Sn₃TiS₅Se₃ (space group P1), neutral sulfur vacancy defect (Vac_S) (site 2 of 5), 24-atom simulation cell | r2SCAN+D3(BJ) | DOS within ~0.4 eV of EF 0.133 states/eV per atom